compound & space group & functional & V/N [A^3/atom] \\
\hline
chalcopyrite MgSiAs2 & - & HSE06 & 23.4 \\
YCoHfN3 & Pnma & r2SCAN & 11.4 \\
Be2SiON2 & Pmc21 & r2SCAN & 7.9 \\
LuBi2Pa3O12 & C2/m & HSE06 & 13.3 \\
Hf2O3 & P-4m2 & r2SCAN & 11.0 \\
BiGeSe4 & P-1 & r²SCAN+rVV10 & 28.2 \\
AuTaWTe5 & C2/m & r²SCAN+rVV10 & 27.5 \\
Mg8CuAs6 & P31m & r2SCAN & 20.5 \\